At the ωB97M-V/SMD//B3LYP-D4 with 12 explicit outer waters plus a DLPNO-CCSD(T) correction found without them level, the conversion of [Pd(H2O)4]²⁺ to the neutral complex [Pd(SO4)(H2O)3] in aqueous solution by uptake of SO4²⁻ and loss of H2O (ligand, in any protonation state: sulfate) (remark: the same calculation in ωB97M-V/SMD missed its lab check; the method's mean absolute error on like measurements is 2.3 log units; a structure keeps a stray imaginary mode) shows a log10 of the complex formation constant at 25 °C of 9.8.